[r2SCAN] m-ZrO2, point defect H_i, total magnetization (μB): 1 for q = 0, 0 for q = -1, metastable minimum for q = 0 (remark: one charge is never the lowest (negative U); the host also self-traps holes; such energies were too low in their lab check): vertical transition energy for radiative hole capture, initial charge state -1 = 0.47 eV, vertical valence-band-to-defect transition energy, initial charge 0 = 3.74 eV
[RPBE] Σ9 (111)/(-1-15)[1-10] asymmetric tilt grain boundary in bcc W (remark: not checked against measurements): W_sep = 4.39 J/m2
[TASK] ReAl6 in Cmcm, orthorhombic (remark: not checked against measurements): specific Sharvin conductance, (001) plane = 0.316 ×10¹⁵ S/m², specific Sharvin conductance, (100) plane = 0.185 ×10¹⁵ S/m², specific Sharvin conductance, (010) plane = 0.281 ×10¹⁵ S/m², specific Sharvin conductance, (110) plane = 0.234 ×10¹⁵ S/m², specific Sharvin conductance, (101) plane = 0.238 ×10¹⁵ S/m², specific Sharvin conductance, (011) plane = 0.281 ×10¹⁵ S/m²
[PBEsol] w-GaN:La with La at 8.33% of cation sites, σ = 0, monodomain, single SQS configuration, Ga44La4N48 (remark: the same calculation in r2SCAN+rVV10 missed its lab check): 33 component of the piezoelectric strain tensor d = 4.3 pm/V, 31 component of the piezoelectric strain tensor d = -2.2 pm/V, 15 component of the piezoelectric strain tensor d = -4.8 pm/V, effective piezoelectric coefficient d33,f of a clamped film along c = 2.93 pm/V
[PBEsol on HSE06 geometries] 4H-SiC, point defect Ti_i, 4H polytype, charge 0, spin 1, about Cs symmetry, nucleus: C with 4 Si at 1.80 to 1.97 Å and 1 Ti at 2.14 Å, 2.14 Å from the atom with the most spin, mean of 2 alike (remark: the ground state is unsure): carbon-13 contact hyperfine coupling = 0.65 MHz, anisotropic ¹³C HFC A_aniso (A∥ = A_iso + 2A_aniso) = 2.32 MHz, integrated spin magnetization in the atom's Voronoi volume = 0.084 electrons
[HSE06] near-interfacial V_O in model 2 of an amorphous HfO2/SiO2 bilayer, both layers amorphous, 1.2 Å into the amorphous SiO2 from interface 1, total charge 0, reaction: Si-Si + a free H atom → Si• + H-Si, or a bridge of H (remark: one path at one site in one model; not checked against measurements): energy of the initial state relative to the neutral site alone and a free H atom = 0.01 eV, energy of the transition state relative to the neutral site alone and a free H atom = 0.13 eV, energy of the final state relative to the neutral site alone and a free H atom = -0.54 eV
[ωB97M-V//ωB97X-D3(BJ)] reaction InH2(g) → InH(g) + H(g) (remark: not checked against measurements): D_0 = 1.45 eV
[HSE06 ΔSCF on r2SCAN+rVV10 geometries] clean (110) face of SnO2 in the rutile structure, Mo atom (in ClMoO2; bonded to 2 O and Cl, and to 3 O of the surface) of the adsorbed product of the step MoO2Cl2 → MoO2Cl* + Cl*, θ = 0.78 nm⁻² (remark: its lab check passed, but had no case like this; its calibration, in a metal, may not carry over; the product may have lower forms; less sure, as electrons probably drifted into a level that the hole pulls down; functionals disagree widely; less sure for a transition metal in a compound): BE(Mo 3d5/2) relative to E_vac of the surface prior to adsorption (single-line experimental calibration) = 239.90 eV
[harmonic transition-state theory on optB88-vdW//rev-vdW-DF2] CHNH* ⟶ CNH* + H* at the Si-terminated (011) facet of IrSi (lattice constants b < a < c) (remark: the same calculation in rev-vdW-DF2 missed its lab check on barriers): log10 kf(200 °C) in s⁻¹ = 1.6, log10 kf(300 °C) in s⁻¹ = 3.7, log10 kf(400 °C) in s⁻¹ = 5.1, log10 of the reverse rate constant in s⁻¹ at 300 °C, per site at unit coverages = 6.9
[LAK on r2SCAN geometries] amorphous In-Ga oxide (In:Ga = 1:5), Ga atom (bonded to 5 O at 1.90 to 1.95 Å), defect-free, quenched sample 1 (remark: such values missed their lab check; a learned potential made the glass): ⁷¹Ga C_Q = 13.7 MHz
[ωB97M-V//ωB97X-D3(BJ)] electron-impact cracking of TiFCl gas to TiF⁺ + Cl + 2e⁻ (remark: not checked against measurements): thermochemical threshold at 0 K = 11.79 eV
[r2SCAN+rVV10] hydrogen-covered GaN(0001), reaction CH3(g) + H* → CH4(g) (abstraction by a radical) at a surface Ga atom, three-quarters of the surface atoms H-terminated, A = 1.05 nm² per cell: qB(reacting Ga, TS) = 1.48 e, qB(reacting H, TS) = -0.16 e, qB(reacting C, TS) = -0.37 e
[PBEsol] ThCr2Si2-type Ru2BaAs2, cell and coordinates from the r²SCAN meta-GGA: average Fermi velocity = 4.67 ×10⁵ m/s
[r2SCAN] a-In–Ga–Zn–O with cation ratio In:Ga:Zn = 4:2:3, O atom (bonded to 2 In and 1 Zn at 1.89 to 2.10 Å), undefected host, quenched structure no. 1 (remark: such values missed their lab check; a learned potential made the glass): nuclear quadrupole coupling constant C_Q of ¹⁷O = 6.14 MHz, quadrupolar asymmetry parameter ηQ = 0.23
[r2SCAN] β-Si3N4, point defect Mg_Si (remark: this charge state isn't settled): closest magnesium–nitrogen distance, charge state 0 = 1.92 Å, off-centre displacement of the Mg atom at charge 0 = 0.07 Å
[r2SCAN+rVV10] (101) face of alpha-cristobalite SiO2 carrying 4.9 hydroxyls per square nanometre as single silanols, surface O atom (bonded to H and Si, and to Al of the adsorbate; donating an H bond to O; 0.1 Å below the adsorbate-free surface's top heavy atom) beside intact adsorbed Al(iBu)3, θ = 0.61 nm⁻²: bond length d(O-H) = 0.98 Å, bond length d(O-Si) = 1.66 Å, length of the O-Al bond to the adsorbed species = 1.97 Å, H···O distance of the donated hydrogen bond = 1.99 Å
[r2SCAN on r2SCAN+rVV10 geometries] pristine C54 TiSi2(001), surface Ti atom (bonded to H and 7 Si, and to C and Al of the adsorbate; 0.1 Å above the adsorbate-free surface's top heavy atom) beside intact adsorbed AlMe3, θ = 0.64 nm⁻² (remark: the thin slab distorts; the surface is metastable, as it has a lower form; a bond of the surface opens): Bader atomic charge q(Ti) in the electronic ground state = 1.27 e, atoms-in-molecules (AIM) charge on Ti with the core vacancy present and its charge counted = 0.86 e
[r2SCAN on r2SCAN+rVV10 geometries] adsorbate-free Rh(111), C atom (bonded to 3 H and Al) of intact adsorbed AlMe3, θ = 1.01 nm⁻²: Bader atomic charge q(C) in the electronic ground state = -0.72 e, atoms-in-molecules (AIM) charge on C with the core vacancy present and its charge counted = -1.36 e, core-hole-induced increase in the adsorbate's Bader electron count (overestimates CT) = 0.53
[r2SCAN+rVV10] Cr(CO)6 adsorbed on fluorinated α-Al2O3(0001), with 15.3 bridging F per nm², coverage 0.73 per nm², intact (remark: not checked against measurements): ΔE_ads (negative means binding) = -0.38 eV
[PBE0-D3(BJ)//ωB97X-D3(BJ)] gas-phase dissociation Fe(CO)3(CNMe) → Fe(CO)2(CNMe) + CO, CNMe: methyl isocyanide (remark: not checked against measurements; a ground state's spin is unsure): D_0 = 1.44 eV
[r2SCAN] tetragonal (P42/nmc) ZrO2 with Si on 12.5% of the cation sites, stress-free, one quasi-random Zr28Si4O64 cell (remark: the same calculation in r2SCAN+rVV10 missed its lab check; the monoclinic phase is strongly distorted; a more distorted form of the stress-free monoclinic phase is lower; the tetragonal cell is distorted, and is tetragonal only on average): total energy relative to monoclinic = -60.3 meV per formula unit
[PBE0-D3(BJ)//ωB97X-D3(BJ)] the gas-phase ion-pair formation e⁻ + BCl3(NH3) → BCl2(NH3)⁺ + Cl⁻ + e⁻ (remark: not checked against measurements): thermochemical threshold at 0 K = 7.01 eV
[HSE06] diamond cubic Si in Fd-3m, cubic, point defect Rh_Si, charge 0, spin 1/2, about C3v symmetry, nucleus: Si with 1 Rh at 2.34 Å and 3 Si at 2.34 Å, with the most spin (remark: sensitive to the k-mesh; the isotropic part lacks core polarization): ²⁹Si HFC Axx (principal value of smallest magnitude) = -63.7 MHz, intermediate-magnitude principal value of the ²⁹Si hyperfine tensor = -63.7 MHz, largest-magnitude principal value of the ²⁹Si hyperfine tensor = -148 MHz
[PW6B95-D3(BJ)//ωB97X-D3(BJ)] gas-phase complex formed between HfI4 and B(OH)(OSiH3)2 before they react to yield Hf(OB(OSiH3)2)I3 and HI, singlet; second reactant: a molecular model of boron's hydroxyl; surface modeled: silica (remark: not checked against measurements): relative enthalpy at 298 K (vs. separated reactants) = -62.1 kJ mol⁻¹